DFT results

Within PBEsol, Na$_{3}$Fr$_{2}$I$_{5}$ [C2/m] is found to have an average distance from I to its 2 nearest neighbors of 3.152 angstrom. CaThI2Br4 [C2] was studied in r2SCAN+D3(BJ), where its average distance from I to its 2 nearest neighbors equals 3.101 angstrom and its average distance from Br to its 2 nearest neighbors equals 2.864 angstrom.